Simulation summary

tetragonal MgF2, Al_{Mg} | hybrid DFT (HSE06) (remark: this charge state isn't settled) | dNN(Al–F) at q = +1: 1.82 Å | off-centre displacement of the Al atom at charge +1: 0.01 Å | dNN(Al–F) at q = -1: 2.15 Å | off-centre displacement of the Al atom at charge -1: 0.27 Å